First-principles data

Formula	System	Method	Remark	Isotropic ⁷³Ge hyperfine coupling a [MHz]	Axial ⁷³Ge hyperfine coupling b (A∥ = a + 2b) [MHz]
germanium	Sn-H pair (Sn_Ge–H_i), at the measured lattice, charge 0, spin 1/2, about C3v symmetry, nucleus: Ge with 4 Ge at 2.45 Å, 6.26 Å from the atom with the most spin, mean of 3 alike	HSE06	this charge is never the stable one; sensitive to the k-mesh; the isotropic part lacks core polarization	-5.43	-0.66